aluminum nitride, Pd dopant on an Al site, charge state -3, free-carrier scattering neglected, defect concentration 1 × 10²⁰ cm⁻³, directionally averaged by r2SCAN + T-matrix and Boltzmann transport (remark: this method missed its lab check on dopants that give free carriers; the defect's scattering is probably a little low) -> κ_L (300 K, defect IFC perturbation only) 132 W m-1 K-1
β-Ga2O3(010) surface without terminating groups, etch step *OH + *OH → *O + H2O(g) (H2O forming from OH and a neighbouring OH; once the site has reacted with 2 HF), cell area 1.37 nm² by r2SCAN+rVV10 (remark: the saddle covers only a later part of the step; the surface is metastable, as it has a lower form) -> O-H distance at the transition state (a bond that the reaction forms) 1.10 Å, oxygen–hydrogen separation in the transition state for the bond that breaks 1.47 Å, O-Ga bond length at the saddle point, shorter of two broken bonds 1.99 Å, O-Ga distance at the TS (longer of the two bonds cleaved) 2.90 Å, lower bound for the imaginary wavenumber at the transition state 223 1/cm
clean (100) facet of the cubic polymorph of TaN (distorted structure), C atom (bonded to 2 F and C, and to Ta of the surface; C-F 1.37 to 1.47 Å, C-C 1.51 Å, C-surface Ta 2.28 Å) of intact adsorbed hexafluorobutadiene, adsorbate coverage of 0.65 per nm² by PBEsol ΔSCF on r2SCAN+rVV10 geometries (remark: not checked against measurements; the thin slab distorts; the surface is metastable, as it has a lower form; the slab is probably too thin, so it may be 0.4 eV off; at best metastable, as a reacted form is lower) -> C 1s CLS (reference: C bonded to 2 F and C in C4F6 gas, adsorbate-free surface WF added) -4.27 eV
amorphous In-Ga-Zn-O (In:Ga:Zn = 2:1:3), Zn atom (bonded to 4 O; 2.73 Å from the defect) at an O vacancy (charge +2; the missing O was bonded to 2 Ga and 1 Zn; nearest metals Ga at 1.4 Å, Zn at 2.2 Å, Ga at 2.5 Å, Zn at 2.7 Å and Zn at 2.8 Å) by r²SCAN (remark: not checked against measurements; a learned potential made the glass; includes a lasting rearrangement of the glass; without the cell's charged background, about 0.2 eV higher per unit of positive charge; with the core hole its sign may differ) -> Zn 1s XPS binding energy shift (initial-state approximation) referenced to the mean of all Zn sites in the defect-free film 0.18 eV, defect-induced initial-state shift in the Zn 1s binding energy of the same atom 0.14 eV
amorphous In-Ga-Zn oxide (In:Ga:Zn = 1:1:4), Zn atom (bonded to 4 O; 3.38 Å from the defect) at an O vacancy with one H 2.1 Å away (charge -1; as H on metal; the missing O was bonded to 1 Ga and 2 Zn; the metals nearest to the vacant site are Ga at 1.5 Å, Zn at 1.6 Å, Zn at 1.9 Å, Ga at 3.3 Å and Zn at 3.4 Å) by r²SCAN (remark: such values missed their lab check; a learned potential made the glass; it may ionize in a larger cell; metals trap two of the electrons, and in HSE06 such forms are almost never as stable as charge +1) -> zinc-67 quadrupolar coupling C_Q -19.6 MHz, electric-field-gradient (EFG) asymmetry η 0.35
single nickel adatom at an A-type step, with its square microfacet, on Al(111) by r2SCAN+rVV10 (remark: the adatom is metastable, as it's lower once it enters or rearranges the surface) -> nearest-neighbor Al distance at the step foot 2.26 Å, absolute Hirshfeld spin moment at the foot of the step 0.00 Bohr magnetons
α-cristobalite SiO2(101) surface with 4.9 single silanols/nm², etch step (*CH2)(*O)2SiF + CH3F(g) → (*CH2)(*O)SiF2 + *OCH3 (CH3F breaking the Si-O back bond; CH2 in place of one of the site's O neighbours), cell area 1.63 nm² by r2SCAN+rVV10 -> vacuum-referenced highest occupied eigenvalue of the slab prior to the step -8.19 eV, lowest unoccupied orbital energy of the initial slab on the absolute vacuum scale -1.49 eV, change in surface-normal dipole per cell at the TS vs. the pre-reaction surface (outward positive) 0.22 e Å
SiF* → F* + Si* on Rh(100) by RPBE//rev-vdW-DF2 -> forward activation barrier from the adsorbed reactant 2.20 eV
the reactant complex of the gas-phase ligand exchange SnHCl + AlH3 → SnH2 + AlH2Cl, singlet by ωB97M-V//ωB97X-D3(BJ) (remark: not checked against measurements) -> enthalpy relative to the separated reactants at 298 K -126.6 kJ mol⁻¹
In-Zn-O in the amorphous phase (In:Zn at. ratio 1:2), O atom (bonded to 1 In and 3 Zn at 1.92 to 2.10 Å), non-defective cell, melt-quench realization 5 by LAK on r2SCAN geometries (remark: such values missed their lab check; a learned potential made the glass) -> ¹⁷O C_Q -2.47 MHz
Ga-Zn-O in the amorphous phase (Ga:Zn at. ratio 5:1), O atom (bonded to 2 Ga and 1 Zn; 2.77 Å from the defect) at interstitial H (charge +1; as a hydroxyl; nearest metals Ga at 2.5 Å, Ga at 2.6 Å, Ga at 2.6 Å, Ga at 2.7 Å and Ga at 3.3 Å) by r²SCAN (remark: not checked against measurements; a learned potential made the glass; includes a lasting rearrangement of the glass; without the cell's charged background, about 0.2 eV higher per unit of positive charge; with the core hole its sign may differ) -> O 1s XPS binding energy shift (initial-state approximation) referenced to the mean of all O sites in the defect-free film -0.78 eV, defect-induced initial-state shift in the O 1s binding energy of the same atom -0.74 eV
wurtzite GaN [P63mc], O on N's site next to interstitial H, net spin 0 μB at charge +2 and 1 μB at charge +1, in a metastable form at charge +2 by r²SCAN (remark: one charge is never the lowest (negative U); the pair isn't bound at some charges; such barriers missed their lab check, and real ones can be far lower) -> hole capture barrier E_b (classical, CCD, initial charge state q = +1) 0.55 eV
unsupported 6-cation-layer slab model of the rutile (P42/mnm) TiO2 (110) surface, 2x1 cell, bare film, Y-doped at 2 Ti sites with 1 O vacancy, cell area 38 Å², dopants in the 2nd cation layer by one-shot HSE06 on r2SCAN+rVV10 orbitals and geometries (remark: not checked against measurements; one-shot gaps come out too wide in this compound; the k-mesh can miss a band edge) -> χ (dopant-side surface) 4.60 eV, depth of the conduction band minimum below the vacuum level of the far face 4.36 eV, computed VBM–CBM gap (counting any surface states) 4.0 eV
short-circuited Ru(0001)/wurtzite AlN(0001)/Ru(0001) capacitor, 8 cation planes thick, hcp Ru strained to fit the film, abrupt single-domain model, with 1/3 N removed for each outermost cation at its top interface, polarized away from the top interface by RPBE on r2SCAN+rVV10 geometries (remark: the same calculation in HSE06 missed its lab check) -> electron injection barrier at the electrode from which the polarization points away 2.01 eV, electron SBH at the interface on the head side of the polarization vector 2.77 eV, p-type Schottky barrier with polarisation pointing away from the interface 2.35 eV, p-type SBH (polarization into the interface) 1.59 eV
α-Al2O3 [R-3c], Si on Al's site next to Si on Al's site, charge +1, spin 1/2, about C1 symmetry, nucleus: Al with 6 O at 1.84 to 1.98 Å, 3.36 Å from the atom with the most spin by DD-PBE0 on HSE06 geometries (remark: this charge is never the stable one; the isotropic part lacks core polarization) -> ²⁷Al isotropic hyperfine coupling constant 15.4 MHz, ²⁷Al dipolar hyperfine coupling b (A_∥ = a_iso + 2b) 1.12 MHz
Ru(0001) surface with a (2×2) overlayer of O in hcp hollows at 0.25 ML coverage, band of the antisymmetric C-H stretch of CH3 bonded to Ru (2 modes per cell) at the reacting site after the step InMe3 → InMe2* + Me*, 1.0 nm² surface cell by rev-vdW-DF2 (remark: the product may have lower forms) -> avg. bond length (stretching bonds) 1.105 Å
In-Zn-O in the amorphous phase (In:Zn at. ratio 2:1), O atom (bonded to 4 In; 3.41 Å from the defect) at an O vacancy holding two H (charge 0; as two H on metals; the missing O was bonded to 4 In; nearest metals In at 1.9 Å, In at 2.1 Å, In at 2.4 Å, In at 2.6 Å and In at 3.4 Å) by r²SCAN (remark: not checked against measurements; a learned potential made the glass; with the core hole its sign may differ) -> O 1s XPS binding energy shift (initial-state approximation) referenced to the mean of all O sites in the defect-free film 0.32 eV, defect-induced initial-state shift in the O 1s binding energy of the same atom -0.09 eV
Ta(NMe2)5 adsorbed on fluorinated bixbyite In2O3(111), with 3.4 bridging F per nm², associative (non-dissociative) adsorption at 0.56 nm⁻² by r2SCAN+rVV10 (remark: a bond of the surface opens) -> total Bader charge summed over the adsorbate atoms, net of nuclear charge 0.32 e, E_vac(after adsorption) − E_vac(before adsorption) -1.22 eV
pristine tetragonal W2N (001), isostructural with β-Mo2N, ordered monolayer of the thiol C4H10S (R-SH → RS* + ½ H2, R = butyl), packing density 3.64 molecules/nm², 2 per supercell by rev-vdW-DF2 (remark: this kind of calculation missed its lab check; such changes were mostly too negative) -> work function shift ΔΦ on coating -0.89 eV
rhenium [P6_3/mmc, No. 194], isolated 1.19 nm thick (10-10) slab, thickness 10 atomic layers, two Re-terminated surfaces, each cut 0.80 Å above the underlying layer, T = 300 K, I ∥ [1-210] by r²SCAN (remark: not checked against measurements) -> Sharvin conductance per unit width with E_F shifted by -0.2 eV 18.7 G₀/nm, Sharvin conductance per unit width with E_F shifted by -0.1 eV 18.6 G₀/nm, Sharvin conductance per unit width with E_F shifted by +0.1 eV 16.5 G₀/nm, Sharvin conductance per unit width with E_F shifted by +0.2 eV 17.0 G₀/nm
interfacial Sb in the Mo(110)/Ti-TiN(111) coincidence interface (Ti-terminated TiN), on the most loosely packed Mo site, 0.98 nm²/solute, 14:13 matched surface cells, rotated 0.8°, TiN strained by 0.2%/-2.7% by r²SCAN (remark: not checked against measurements; an idealized interface, with no sites tried inside the TiN) -> E_seg vs. substitutional solute in bulk Mo (E_seg < 0: segregation favored) -0.90 eV
bare Ta(110), O atom (bonded to H and C, and to 2 Ta of the surface) of intact adsorbed HCOOH, coverage 0.81 per nm² by RPBE ΔSCF on r2SCAN+rVV10 geometries (remark: not checked against measurements) -> O 1s BE shift (adsorbate-free surface WF added, ref. O bound to H and C in HCOOH gas) -1.87 eV
decomposition of Si3H8* to SiH3SiH2SiH2* + H* over silicon-terminated NbSi2(10-12) with preadsorbed iodine (5.2 atoms/nm²), supercell area of 1.53 nm² by harmonic transition-state theory on r2SCAN+rVV10//rev-vdW-DF2 (remark: the same calculation in rev-vdW-DF2 missed its lab check on clean surfaces' barriers; the layer rearranges into a higher form than its reference, and a lower one may exist; the surface itself rearranges; no saddle, as the path falls straight to the products) -> log10 k_b (s⁻¹ per site, unit coverages) at 300 °C 6.8
InGaZnO4 in the amorphous state, O atom (neighbours Ga at 1.85 Å (which has 4 O), Zn at 1.99 Å (4 O), Zn at 2.00 Å (4 O), In at 2.44 Å (5 O); 1.94 Å from the defect) at an O vacancy (charge +2; the missing O was bonded to 1 In and 2 Zn; nearest metals Zn at 2.0 Å, In at 2.2 Å, Zn at 2.4 Å, Ga at 2.7 Å and Ga at 2.7 Å) by HSE06 on r2SCAN geometries (remark: such values missed their lab check; a learned potential made the glass) -> ¹⁷O C_Q -1.60 MHz, electric-field-gradient (EFG) asymmetry η 0.31
zirconium silicate [I4_1/amd, No. 141], vacancy-H pair (V(O)–H(i)), in the q = +1 charge state by r²SCAN (remark: such values missed their lab check, which had only other elements; the H fills the vacancy) -> initial-state ΔBE(Zr 3d) vs. defect-free crystal (single atom at r = 2.3 Å from defect center) 0.53 eV, initial-state ΔBE(Zr 3d) vs. defect-free crystal (single atom at r = 2.5 Å from defect center) 0.43 eV
interstitial O near the interfaces of the Si(110)/SiO2/HfO2 stack, 1.6 Å into the amorphous HfO2 from interface 3, the second interface of SiO2 with HfO2, bonded to 2 Hf + 1 O at charge 0, bonded to 3 Hf at charge -2 by TASK (remark: one site in one model; shallow levels aren't counted; the defect moves or rebonds away from this site) -> charge state of lowest formation energy over the whole Si band gap -2 e
Cu3Sn [Pmmn], D0a structure, axes b < c < a, in shear on (010) along [001], other stresses relaxed by r²SCAN -> ΔV/V_0 at shear strain γ = 1.4% 0.0 %, ΔV/V_0 at shear strain γ = 3.5% 0.0 %, ΔV/V_0 at shear strain γ = 7% 0.1 %, ΔV/V_0 at shear strain γ = 8.8% 0.2 %, ΔV/V_0 at shear strain γ = 10.5% 0.3 %, ΔV/V_0 at shear strain γ = 12.2% 0.4 %
gas-phase Sc(N(CH3)2)3 + O -> Sc(CH3NCH2)(N(CH3)2)2 + OH by ωB97X-D3(BJ) -> C–H bond distance (reacting bond, first reactant) 1.11 Å, Mayer bond index for the C-H bond that reacts in the first reactant 0.95, Hirshfeld charge of Sc in the first reactant 0.68 e, Hirshfeld charge q(C) at the first reactant's reaction site -0.07 e
gas-phase reaction Ni(tmeda)Cl2 + NH2 → Ni(CH3N(CH3)CH2CHN(CH3)CH3)Cl2 + NH3, tmeda: tetramethylethylenediamine by PW6B95-D3(BJ)//ωB97X-D3(BJ) (remark: the same calculation in ωB97M-V missed its lab check on transition metals' reaction enthalpies; spin-contaminated) -> ΔH_r(T = 298 K) -95.1 kJ mol⁻¹
aqueous reaction of HF with Si(NHSiH3)F2–NHSiH3 (a molecular model of silicon nitride) to cleave the Si–N linkage, 1 M etchant, 3 more waters treated explicitly, associative channel by PBE0-D3(BJ)/SMD//B3LYP-D4 (remark: this method missed its lab check) -> free energy of the Si–N bond-breaking transition state TS4 relative to the isolated reactants at 25 °C 17.0 kJ mol⁻¹
amorphous Ga-Zn oxide (Ga:Zn = 1:2), Zn atom (bonded to 4 O; 3.45 Å from the defect) at an O vacancy holding one H (charge +1; as H on metal; the missing O was bonded to 1 Ga and 3 Zn; nearest metals Ga at 1.8 Å, Zn at 2.3 Å, Zn at 2.4 Å, Zn at 2.5 Å and Zn at 3.6 Å) by r²SCAN (remark: such values missed their lab check; a learned potential made the glass) -> zinc-67 quadrupolar coupling C_Q 3.6 MHz, electric-field-gradient (EFG) asymmetry η 0.35
A-lanthanum oxide, F-vacancy pair (F(O)–V(O)), charge -2, spin 3/2, on the O site with 6 La at a mean 2.73 Å and the O site with 4 La at a mean 2.39 Å, about Cs symmetry, nucleus: O with 4 La at 2.30 to 2.43 Å, 2.43 Å from the atom with the most spin, mean of 2 alike by HSE06 (remark: the ground state is unsure) -> ¹⁷O Fermi contact term -1.11 MHz, electron–nuclear dipolar coupling constant T for ¹⁷O (A∥ = A_iso + 2T) 1.04 MHz, e²qQ/h for ¹⁷O -1.21 MHz, EFG asymmetry (V_xx − V_yy)/V_zz 0.87, net spin within the atom's Voronoi cell 0.124 electrons, s-orbital spin population in the atom's PAW sphere 0.001 electrons